Calculated properties

Compound; System; Method; Remark; Result
defect complex of an O vacancy and 2 N substituted for 2 adjoining O in the vicinity of the a-SiO2–a-InGaZnO4 interface (structural model 2); within non-crystalline InGaZnO4, 1.2 Å from interface no. 1; DFT-r2SCAN; "one site in one model; a metastable level in HSE06; the glass itself may hold the carrier; includes a wider rearrangement of the stack; the same calculation in HSE06 missed its lab check"; transition level above valence band of amorphous InGaZnO4 (+3/+2) 0.33 eV
O-vacancy defect near the interface of an amorphous Al2O3 film on amorphous InGaZnO4; z = 5.1 Å into a-InGaZnO4 (z = 0 at interface 1), bonding neighbors: 2 Ga, 2 Zn; DFT-r2SCAN; "one site in one model; one charge is only metastable; the glass itself may hold the carrier; includes a wider rearrangement of the stack; not converged with the cell's size; a lower structure may be missing; the same calculation in HSE06 missed its lab check"; transition level above valence band of amorphous InGaZnO4 (+2/0) 2.35 eV